{"formula": "Nb2WMoSe8", "sg": "P-6m2", "case": "neutral W-on-Se antisite (site 3 of 4), 36-atom cell, from the pure elements", "xc": "rev-vdW-DF2", "remark": "doubtful: it includes the strain energy of another functional's geometry", "defect formation enthalpy ΔHf [eV]": 4.53}
{"formula": "Na2MnNiO4", "sg": "P2/m", "case": "neutral Mn vacancy, 32-atom cell, from the pure elements", "xc": "DFT-HSE06", "remark": "doubtful: it includes the strain energy of another functional's geometry", "defect formation enthalpy ΔHf [eV]": 7.89}